Calculated properties

Q: What does r²SCAN give for cubic antiperovskite Ca3SiO?
A: The E_form is -1.64 eV atom⁻¹.

Task: estimate the HSE06 result for Zn4SnGeO8 (C2/m).
Answer: E_form -1.63 eV atom⁻¹

Task: estimate the r²SCAN+SOC result for orthorhombic Al3As2Sb (Immm).
Answer: E_form -0.15 eV atom⁻¹

Task: estimate the mBEEF result for monoclinic RbAg2TlSe2 (C2/m) (remark: doubtful: it includes the strain energy of another functional's geometry).
Answer: E_form -0.53 eV atom⁻¹

Task: estimate the r²SCAN result for hexagonal La3RhPd2Ga3 (P-62m).
Answer: E_form -0.88 eV atom⁻¹

Task: estimate the r²SCAN result for rhombohedral ordered IrSbTe0.25S0.75 (R3).
Answer: E_form -0.53 eV atom⁻¹

Q: What does r²SCAN give for trigonal CaZrSeO6 (P312)?
A: The E_form is -2.29 eV atom⁻¹.

Q: What does r²SCAN give for tetragonal Fe9Co2Pd (P4/mmm)?
A: The E_form is -0.09 eV atom⁻¹.

Q: What does r²SCAN give for LaZnGa (C2/m)?
A: The E_form is -0.61 eV atom⁻¹.

Task: estimate the r²SCAN result for Ti3C2N (Immm).
Answer: E_form -1.40 eV atom⁻¹

Task: estimate the LDA result for rhombohedral SrPdBr6 (R-3) (remark: doubtful: it includes the strain energy of another functional's geometry).
Answer: E_form -1.19 eV atom⁻¹

Q: What does AM05 give for Cd2Sn2STe3 (Pmmm)?
A: The E_form is -0.29 eV atom⁻¹.

Q: What does r²SCAN+SOC give for tetragonal Cu9In2Ge (P4/mmm)?
A: The E_form is 0.02 eV atom⁻¹.

Q: What does WC give for orthorhombic Ag2CdGeS2Se2 (Fmm2) (remark: doubtful: it includes the strain energy of another functional's geometry)?
A: The E_form is -0.28 eV atom⁻¹.

Task: estimate the r²SCAN result for rhombohedral Co3Ni3Pt2 (R3m).
Answer: E_form -0.01 eV atom⁻¹

Q: What does r²SCAN give for Au2AgCu2Ga2 (C2/m)?
A: The E_form is -0.07 eV atom⁻¹.

Task: estimate the r²SCAN result for MgYCu2 (Fm-3m).
Answer: E_form -0.18 eV atom⁻¹

Q: What does PBEsol give for cubic perovskite SrWO3?
A: The E_form is -2.48 eV atom⁻¹.

Q: What does PBEsol give for orthorhombic ordered LaSc3Sb0.5As3.5 (Imm2)?
A: The E_form is -1.31 eV atom⁻¹.

Q: What does WC give for cubic TaHfW2 (Fm-3m)?
A: The E_form is 0.05 eV atom⁻¹.

Task: estimate the RPA@r²SCAN result for tetragonal LaTa2Si2C (P4/mmm).
Answer: E_form -0.60 eV atom⁻¹

Task: estimate the MACE-MPA-0 (machine-learned potential) result for TiFe4In (F-43m).
Answer: E_form -0.12 eV atom⁻¹

Q: What does PBEsol give for orthorhombic La2MoO6 (Ccce)?
A: The E_form is -2.99 eV atom⁻¹.

Task: estimate the PBEsol result for orthorhombic Ti2TaVGe2 (Immm).
Answer: E_form -0.60 eV atom⁻¹